Computed values

[harmonic transition-state theory on r2SCAN+rVV10//rev-vdW-DF2] reaction AlH2(iPr-amd)* → AlH2* + iPr-amd* on Al/Cu-terminated η2-CuAl(001) (axes b < c < a), iPr-amd: N,N'-diisopropylacetamidinate (remark: the same calculation in rev-vdW-DF2 missed its lab check on barriers; the barrier may be too low, as DFT didn't follow the whole path): log10 of the forward rate constant in s⁻¹ at 200 °C = 2.5, log10 of the forward rate constant in s⁻¹ at 300 °C = 4.3, log10 of the forward rate constant in s⁻¹ at 400 °C = 5.6, log10 of the reverse rate constant in s⁻¹ at 300 °C, per site at unit coverages = 5.1, base-10 logarithm of the reactive sticking coefficient at 300 °C = 0.0
[harmonic transition-state theory on RPBE//rev-vdW-DF2] reaction of adsorbed Si2H6 with adsorbed chlorine to form adsorbed SiH3SiH2 and adsorbed HCl on Si/Ti-terminated C54-TiSi2(131), with cell axes ordered a < b < c (remark: only an estimate, as no saddle converged; a reactant or product has no intact minimum): lg(k_f/s⁻¹) at 200 °C, site-normalised, unit coverages = -9.6, lg(k_f/s⁻¹) at 300 °C, site-normalised, unit coverages = -5.6, lg(k_f/s⁻¹) at 400 °C, site-normalised, unit coverages = -2.7
[harmonic transition-state theory on optB88-vdW//rev-vdW-DF2] reaction Al(CH3CH(CH2)CH3)3* → Al(CH3CH(CH2)CH3)2* + CH3CH(CH2)CH3* on Al/Ni-terminated NiAl(110) precovered with 1.8 CH3CH(CH2)CH3 per nm², surface cell area 1.64 nm² (remark: the same calculation in rev-vdW-DF2 missed its lab check on clean surfaces' barriers; an adsorbed state may be short-lived; may be too fast, as any rise to the separated fragments isn't counted): log10 of the forward rate constant in s⁻¹ at 200 °C = 9.4, log10 of the forward rate constant in s⁻¹ at 300 °C = 10.0, log10 of the forward rate constant in s⁻¹ at 400 °C = 10.3
[harmonic transition-state theory on optB88-vdW//rev-vdW-DF2] reaction Ir(EtCp)(CO)2* → Ir(CO)2* + (EtCp)* on Ir(111) precovered with 1.9 (EtCp) per nm², surface cell area 1.61 nm² (remark: the same calculation in rev-vdW-DF2 missed its lab check on clean surfaces' barriers; an adsorbate's ring lies on the surface, and has nearly left its metal; the barrier may be too high, as the path starts above the reactants' lowest state; may be too fast, as any rise to the separated fragments isn't counted): log10 of the forward rate constant in s⁻¹ at 200 °C = 5.6, log10 of the forward rate constant in s⁻¹ at 300 °C = 7.0, log10 of the forward rate constant in s⁻¹ at 400 °C = 7.9
[harmonic transition-state theory on RPBE//rev-vdW-DF2] CCHCHO* dissociation to CCHCO* + H* at the (111) surface of platinum: log10 of the forward rate constant in s⁻¹ at 200 °C = 9.4, log10 of the forward rate constant in s⁻¹ at 300 °C = 10.2, log10 of the forward rate constant in s⁻¹ at 400 °C = 10.7, log10 of the reverse rate constant in s⁻¹ at 300 °C, per site at unit coverages = 5.2
[harmonic transition-state theory on optB88-vdW//rev-vdW-DF2] the reaction CH3CCHCCH* → CH2CCHCCH* + H* on Sc/Si-terminated ScSi(010) (axes c < a < b) (remark: the same calculation in rev-vdW-DF2 missed its lab check on barriers): log10 of the forward rate constant in s⁻¹ at 200 °C = 5.5, log10 of the forward rate constant in s⁻¹ at 300 °C = 6.7, log10 of the forward rate constant in s⁻¹ at 400 °C = 7.6, log10 of the reverse rate constant in s⁻¹ at 300 °C, per site at unit coverages = 6.6
[harmonic transition-state theory on r2SCAN+rVV10//rev-vdW-DF2] Zr(CH3)2* → Zr(CH2)(CH3)* + H* step on Al-terminated D0₂₃-ZrAl3(110) (remark: the same calculation in rev-vdW-DF2 missed its lab check on barriers; the barrier may be too low, as DFT didn't follow the whole path): log10 of the forward rate constant in s⁻¹ at 200 °C = 3.6, log10 of the forward rate constant in s⁻¹ at 300 °C = 5.2, log10 of the forward rate constant in s⁻¹ at 400 °C = 6.3, log10 of the reverse rate constant in s⁻¹ at 300 °C, per site at unit coverages = 5.9
[harmonic transition-state theory on RPBE//rev-vdW-DF2] CH2NH2(ads) → CHNH2(ads) + H(ads) on Ti5Si3(0001) with mixed Si/Ti termination (remark: the program warned about an electronic state; the barrier may be too low, as DFT didn't follow the whole path): log10 of the forward rate constant in s⁻¹ at 200 °C = 3.2, log10 of the forward rate constant in s⁻¹ at 300 °C = 5.0, log10 of the forward rate constant in s⁻¹ at 400 °C = 6.2, log10 of the reverse rate constant in s⁻¹ at 300 °C, per site at unit coverages = -1.4
[harmonic transition-state theory on rev-vdW-DF2] the reaction Ta((CH3)3CN)(HN(CH3)2)(N(CH3)2)(NH2)* → Ta((CH3)3CN)(N(CH3)2)(NH2)* + HN(CH3)2* on N-terminated ε-TaN(10-11) (remark: this method missed its lab check on barriers): log10 of the forward rate constant in s⁻¹ at 200 °C = 8.1, log10 of the forward rate constant in s⁻¹ at 300 °C = 9.1, log10 of the forward rate constant in s⁻¹ at 400 °C = 9.9, log10 of the reverse rate constant in s⁻¹ at 300 °C, per site at unit coverages = -3.8
[harmonic transition-state theory on r2SCAN+rVV10//rev-vdW-DF2] AlClI* → AlCl* + I* on Al/Cu-terminated θ-CuAl2(101) (remark: the same calculation in rev-vdW-DF2 missed its lab check on barriers): log10 of the forward rate constant in s⁻¹ at 200 °C = 10.6, log10 of the forward rate constant in s⁻¹ at 300 °C = 11.0, log10 of the forward rate constant in s⁻¹ at 400 °C = 11.2, log10 of the reverse rate constant in s⁻¹ at 300 °C, per site at unit coverages = 8.2
[harmonic transition-state theory on RPBE//rev-vdW-DF2] RhCl(CO)2* + B* → Rh(CO)2* + BCl* step on the (100) surface of Rh: lg(k_f/s⁻¹) at 200 °C, site-normalised, unit coverages = 5.2, lg(k_f/s⁻¹) at 300 °C, site-normalised, unit coverages = 6.5, lg(k_f/s⁻¹) at 400 °C, site-normalised, unit coverages = 7.4, log10 of the reverse rate constant in s⁻¹ at 300 °C, per site at unit coverages = 5.8
[harmonic transition-state theory on r2SCAN+rVV10//rev-vdW-DF2] the reaction HfH(cyclo[CCHCHCHCH])CpCl* → HfHCpCl* + cyclo[CCHCHCHCH]* on Hf/N-terminated HfN(100) (remark: the same calculation in rev-vdW-DF2 missed its lab check on barriers): log10 of the forward rate constant in s⁻¹ at 200 °C = -3.0, log10 of the forward rate constant in s⁻¹ at 300 °C = -0.2, log10 of the forward rate constant in s⁻¹ at 400 °C = 1.8, log10 of the reverse rate constant in s⁻¹ at 300 °C, per site at unit coverages = 3.9
[harmonic transition-state theory on rev-vdW-DF2] Al(CH3)2Cl(ads) → Al(CH3)2(ads) + Cl(ads) on RuAl(110) with mixed Al/Ru termination (remark: this method missed its lab check on barriers; it probably has a faster way to split; no saddle, as the path falls straight to the products): log10 of the forward rate constant in s⁻¹ at 200 °C = 13.0, log10 of the forward rate constant in s⁻¹ at 300 °C = 12.9, log10 of the forward rate constant in s⁻¹ at 400 °C = 12.8, log10 of the reverse rate constant in s⁻¹ at 300 °C, per site at unit coverages = 11.7, base-10 logarithm of the reactive sticking coefficient at 300 °C = 0.0
[harmonic transition-state theory on RPBE//rev-vdW-DF2] reaction ScCp3* → Sc(cyclo[CCHCHCHCH])Cp2* + H* on Al/Sc-terminated Al3Sc(111) precovered with 6.9 CH3 per nm², surface cell area 2.03 nm² (remark: the surface itself rearranges; the layer rearranges into a higher form than its reference, and a lower one may exist; may be too fast, as any rise to the separated fragments isn't counted; the reactant is unbound in this method, so this means little): log10 of the forward rate constant in s⁻¹ at 200 °C = -11.5, log10 of the forward rate constant in s⁻¹ at 300 °C = -7.5, log10 of the forward rate constant in s⁻¹ at 400 °C = -4.6
[harmonic transition-state theory on r2SCAN+rVV10//rev-vdW-DF2] H2O* → OH* + H* elementary reaction on Si-terminated IrSi ((011) facet, axes b < a < c) with an Si precoverage of 15.3 per nm², surface cell area 1.57 nm² (remark: the same calculation in rev-vdW-DF2 missed its lab check on clean surfaces' barriers; the surface itself rearranges; the layer is metastable): log10 of the forward rate constant in s⁻¹ at 200 °C = 12.7, log10 of the forward rate constant in s⁻¹ at 300 °C = 12.6, log10 of the forward rate constant in s⁻¹ at 400 °C = 12.6, log10 of the reverse rate constant in s⁻¹ at 300 °C, per site at unit coverages = -5.4
[harmonic transition-state theory on rev-vdW-DF2] Si2H6* dissociation into SiH3SiH2* and H* on Si-terminated NiSi2(111) with 15.6 preadsorbed Ni atoms per nm², surface cell area 1.15 nm² (remark: this method missed its lab check on clean surfaces' barriers; the surface itself rearranges; an adsorbate has partly split): log10 of the forward rate constant in s⁻¹ at 200 °C = 8.3, log10 of the forward rate constant in s⁻¹ at 300 °C = 9.3, log10 of the forward rate constant in s⁻¹ at 400 °C = 9.9